DFT results

r2SCAN gives a boron atom occupying an oxygen lattice site in HfZrO4 (P21) (chemically ordered alloy, host site 2a with 2 Zr/1 Hf/1 O coordination, d_avg = 2.21 Å) a nearest-neighbour B–O distance, charge state -1 of 1.55 Å, a displacement of B from the lattice site in charge state -1 of 1.02 Å, a nearest-neighbour B–Zr distance, charge state -3 of 2.11 Å and a displacement of B from the lattice site in charge state -3 of 0.42 Å.